First-principles data

crystal & symmetry & case & functional & remark & result \\
\hline
hexagonal BN & - & C$_{B}$-N$_{B}$, at the measured lattice, charge 0, C1 symmetry, local vibrational mode: the only one, mainly a stretch of N-C & hybrid DFT (HSE06) & may lie within the host's longitudinal optical band & harmonic vibrational frequency 1651 1/cm \\
amorphous In-Ga-Zn-O (In:Ga:Zn = 3:2:1) & - & O atom (bonded to 2 In and 1 Ga; 3.78 Å from the defect) at interstitial H (charge -1; as H on metal; nearest metals In at 1.9 Å, In at 1.9 Å, Zn at 2.3 Å, In at 2.7 Å and Ga at 3.3 Å) & HSE06 on r²SCAN geometries & such values missed their lab check; a learned potential made the glass; usually not the lowest form at this charge & oxygen-17 quadrupolar coupling C_Q 6.12 MHz \\
the aqueous cleavage of the Ge-H bond of Ge(SiH3)3-H (a cluster model of SiGe) by F⁻ with NH4⁺ & - & 3 further explicit waters, etchant at 1 mol/L, its parts already together, direct path with no adduct & r²SCAN-D4/SMD//B3LYP-D4 & this method missed its lab check; the change with temperature is unreliable; ωB97M-V's barriers for Ge and SiGe are far above those from measured etch rates & log10 of the per-bond transition state theory rate in s⁻¹ at 80 °C with 1 M preformed etchant complex -8.9 \\
4H-SiC & - & point defect Be$_{Si}$, 4H polytype, charge -1, spin 1/2, on the hexagonal site of Si, about Cs symmetry, nucleus: Si with 4 C at 1.86 to 1.90 Å, 1.86 Å from the atom with the most spin & hybrid DFT (HSE06) & the isotropic part lacks core polarization & eigenvalue of A(²⁹Si) closest to zero 24.7 MHz; ²⁹Si A-tensor principal component of second-largest magnitude 24.8 MHz; largest-magnitude principal value of the ²⁹Si hyperfine tensor 26.5 MHz \\
lone Pt adatom at a square-microfaceted A step on Au(111) & - & - & r²SCAN+rVV10 & this method missed its lab check on metal adatoms & E$_{ads}$ at the step foot (vs. free atom, negative = bound) -5.162 eV \\
the aqueous cleavage of the Si-O bond of Si(NH2)2(OH)-OSiH3 (a cluster model of silicon oxynitride) by F⁻ with NH4⁺ & - & 3 further explicit waters, etchant at 1 mol/L, its parts already together, associative path & ωB97M-V/SMD//B3LYP-D4 & this method missed its lab check; probably overstates the barrier, as another protonated group would leave first & maximum Gibbs energy rise from the reactants or any on- or off-path minimum to a later transition state at 25 °C 73.4 kJ/mol; log10 of the per-bond transition state theory rate in s⁻¹ at 25 °C with 1 M preformed etchant complex -0.1 \\
the reaction AlF* + H* → Al* + HF* on Al-terminated NiAl(100) & - & - & rev-vdW-DF2 & this method missed its lab check; freeing the products takes more than this barrier; a much lower path may exist; probably too high; only an estimate, as no saddle converged; a reactant or product has no intact minimum & energy barrier measured from the isolated adsorbed reactants 2.11 eV \\
alpha-quartz SiO2 & P3221 & C on O's site next to interstitial Li, charge 0, spin 1/2, about C1 symmetry, nucleus: Si with 3 O at 1.61 to 1.62 Å and 1 C at 1.83 Å, 1.83 Å from the atom with the most spin & hybrid DFT (HSE06) & - & atomic spin population (Voronoi partitioning) 0.014 electrons; net s-electron spin within the atom's projector augmented-wave sphere -0.005 electrons; local p-channel spin population (PAW-sphere projection) -0.005 electrons; atomic d spin population ρ$_{d}$ (PAW sphere) 0.007 electrons \\
amorphous InGaZnO4 with 6.9 OH per nm² & - & loss peak (mostly the O-H stretch of hydrogen-bonded OH bonded to Ga and In) in the infrared difference spectrum (after less before, reacting groups only, field normal to the surface, 20 cm-1 line width) of the step O-H* + AlMe3 → O-AlMe2* + CH4, 1.2 nm² cell & r²SCAN+rVV10 & such values missed their lab check in r2SCAN+rVV10; one small patch, and a learned potential made the glass; the product may have lower forms & harmonic frequency 3369 1/cm \\
amorphous HfO2 with 6.7 F per nm² & - & surface F atom (bonded to Hf; 1.7 Å below the adsorbate-free surface's top heavy atom) beside intact adsorbed AsH3, coverage 0.84 per nm² & r²SCAN+rVV10 & one small patch, and a learned potential made the glass; the surface is metastable, as it has a lower form; a bond of the surface opens & length of the F–Hf bond 1.96 Å \\
indium zinc oxide (amorphous, 1 In per 1 Zn) & - & O atom (bonded to 1 In and 2 Zn; 3.41 Å from the defect) at interstitial H (charge +1; as a hydroxyl; nearest metals Zn at 2.5 Å, Zn at 2.5 Å, In at 2.7 Å, In at 3.0 Å and In at 3.0 Å) & DFT (r2SCAN) & such values missed their lab check; a learned potential made the glass & oxygen-17 quadrupolar coupling C_Q -3.25 MHz; EFG asymmetry parameter η 0.77 \\
aqueous Hf-O scission with H$_{3}$PO$_{4}$ as the etching species (Hf(OH)$_{3}$-OHf(OH)$_{3}$ cluster for HfO$_{2}$) & - & 1 M etchant, no further explicit water, pathway beginning with the metal binding the incoming group & ωB97M-V/C-PCM//B3LYP-D4 & this method missed its lab check; includes the metal's uptake of water; the metal may hold too few waters; forms with a further bridge, which can be much lower, were left out & ΔG of TS5 (Hf–O cleavage) vs. separated reactants at 25 °C -23.9 kJ/mol; G(product complex) − G(separated reactants) at 25 °C -21.2 kJ/mol \\
amorphous In-Ga oxide (In:Ga = 1:5) & - & metal atom (of those within 4 Å) whose 1s level changes most at interstitial H (charge +1) & r²SCAN ΔSCF & not checked against measurements; a learned potential made the glass; without the cell's charged background, about 0.2 eV higher per unit of positive charge; some sites include a lasting rearrangement of the glass & lowest In 3d binding energy shift among 8 In sites with respect to the In average in the defect-free film -0.37 eV; highest In 3d core-level shift among 8 In sites, relative to the mean In 3d binding energy of the defect-free film 0.34 eV; average In 3d chemical shift for indium bonded to 5 O (3 sites, relative to the mean indium binding energy in the defect-free film) 0.02 eV; average In 3d chemical shift for indium bonded to 6 O (5 sites, relative to the mean indium binding energy in the defect-free film) -0.10 eV \\
Cu & Fm$\bar{3}$m & ordered alloy with Y substituting for 1 of 16 Cu atoms, neutral Cu$_{15}$Y cell with Im-3m symmetry, [110] tension, lateral contraction and shears free to relax & DFT (r2SCAN) & - & Cauchy stress at 1% tensile strain 0.96 GPa; Cauchy stress at 2.5% tensile strain 2.00 GPa; Cauchy stress at 3.8% tensile strain 2.57 GPa; Cauchy stress at 4.4% tensile strain 2.74 GPa; Cauchy stress at 5% tensile strain 2.83 GPa; Cauchy stress at 5.8% tensile strain 2.84 GPa \\
α-Al2O3 & R-3c & interstitial Ru, charge +1, spin 1/2, about Ci symmetry, nucleus: Al with 6 O at 1.84 to 2.05 Å, 2.84 Å from the atom with the most spin, mean of 2 alike & DD-PBE0 on HSE06 geometries & - & ²⁷Al C$_{Q}$ -1.97 MHz; atomic spin population (Voronoi partitioning) -0.002 electrons \\
clean palladium (111) surface & - & ordered monolayer of the phosphonic acid C12H27O3P (R-PO(OH)2 → RPO3H* + ½ H2, R = dodecyl), Γ = 4.36 molecules nm⁻², 2/cell & optB88-vdW on rev-vdW-DF2 geometries & this kind of calculation missed its lab check; r2SCAN+rVV10's magnetism here may be an artefact; such changes were mostly too negative; noisy by about 0.05 eV; without spin, though the layer may be magnetic & work function difference (coated minus uncoated) -1.56 eV \\
amorphous Nb2O5 & - & reaction Nb-O + NH3 → Nb-NH2 + H-O of one molecule with one Nb-O bond, at one 2 Å bond picked as typical, with the attacked Nb bonded to 6 O, and the leaving O to 2 Nb at an angle of 148° to the bond & r²SCAN+rVV10 & a learned potential made the glass; other bonds change too; the attacked bond doesn't fully break & ZPE of the transition state minus that of the free gas and the empty glass 0.01 eV; ZPE correction to the reaction energy (from the gas-phase molecule and pristine glass) 0.14 eV \\
W(110), with half a layer of O in threefold hollows (2×1) & - & band of the rock of CH3 bonded to Si (mixed with the antisymmetric Si-C stretch of CH3 bonded to Si; the 3rd highest in wavenumber of 3 such; 3 modes per cell) at the reacting site after the step SiMe3(NMe2) → SiMe3* + NMe2*, 1.1 nm² cell & r²SCAN+rVV10 & not checked against measurements; the product may have lower forms & infrared intensity I$_{⊥}$ (per cell, field perpendicular to the surface plane) 0.1 km/mol \\
HfZrO$_{4}$ & Pc & point defect Co$_{Hf}$, polar orthorhombic phase, Hf and Zr in alternate (001) planes, charge -1, spin 2, about C1 symmetry, nucleus: Co with 6 O at 1.86 to 2.22 Å, part of the defect and with the most spin & hybrid DFT (HSE06) & not checked against measurements & cobalt-59 electric quadrupole coupling constant eQV_zz/h 184 MHz; EFG asymmetry parameter η 0.17 \\
aqueous complex formation ([Sn(C$_{2}$H$_{9}$N$_{2}$)(OH)(H$_{2}$O)$_{2}$]^2+ + C$_{2}$H$_{8}$N$_{2}$ = [Sn(C$_{2}$H$_{8}$N$_{2}$)(C$_{2}$H$_{9}$N$_{2}$)(OH)]^2+ + 2 H$_{2}$O) & - & ligand, in any protonation state: ethylenediamine & ωB97M-V/SMD//B3LYP-D4 with 12 explicit outer waters & this method missed its lab check; the method's mean absolute error on like measurements is 2.5 log units; a structure keeps a stray imaginary mode & log K for binding at 25 °C 6.2; standard reaction Gibbs energy at 25 °C -35.6 kJ/mol \\
β-Si$_{3}$N$_{4}$(0001) (6.0 NH$_{2}$/nm², 6.0 NH/nm²) & - & C atom (in C9H24N3Zr; bonded to 3 H and N; one of 3 alike) of the adsorbed product of the step N-H* + Zr(NEtMe)4 → N-Zr(NEtMe)3* + HNEtMe, θ = 0.67 nm⁻² & r²SCAN ΔSCF on r²SCAN+rVV10 geometries & its lab check passed, but had no case like this; the product may have lower forms & C 1s binding energy (referenced to the vacuum level of the adsorbate-free surface, calibrated to one measured line) 289.18 eV \\
cubic Y$_{2}$O$_{3}$ & Ia$\bar{3}$ & point defect Cu$_{Y}$, Y site in a shell of 6 O, mean radius 2.28 Å, charge states -1 and -2 with net moments of 1 μB and 0 μB respectively & DD-r²SCAN & it has rearranged away from the named sites; such values missed their lab check & reorganization energy in charge state -1, from the optimized geometry of charge state -2 1.69 eV; Huang–Rhys S of the final charge state -1 after a vertical transition at the geometry of charge state -2 57; ħΩ (charge -1, -1/-2 configuration coordinate) 26 meV; reorganization energy in charge state -2, from the optimized geometry of charge state -1 1.65 eV; Huang–Rhys S of the final charge state -2 after a vertical transition at the geometry of charge state -1 63; ħΩ (charge -2, -1/-2 configuration coordinate) 23 meV \\
amorphous In-Ga-Zn-O (In:Ga:Zn = 2:3:1) & - & O atom (neighbours Ga at 1.95 Å (which has 5 O), In at 2.09 Å (4 O), In at 2.32 Å (5 O), In at 2.39 Å (6 O); 2.66 Å from the defect) at an O vacancy holding one H (charge +1; as H on metal; the missing O was bonded to 2 In and 2 Ga; nearest metals Ga at 1.9 Å, Ga at 2.2 Å, In at 2.4 Å, In at 2.4 Å and Zn at 3.5 Å) & DFT (r2SCAN) & not checked against measurements; a learned potential made the glass; without the cell's charged background, about 0.2 eV higher per unit of positive charge; with the core hole its sign may differ & O 1s BE shift (initial state only) vs. mean O BE of the defect-free film 0.41 eV; O 1s binding energy shift in the initial-state approximation, relative to the same atom without the defect 0.55 eV \\
zinc-blende GaAs & F-43m & As on Ga's site next to a vacancy of Ga, charge 0, spin 1/2, about C1 symmetry, nucleus: As with 4 Ga at 2.45 to 2.48 Å, 4.05 Å from the atom with the most spin & r²SCAN on HSE06 geometries & probably depends on the cell's size & eQV_zz/h at the ⁷⁵As nucleus 12.4 MHz; atomic spin population (Voronoi partitioning) 0.048 electrons \\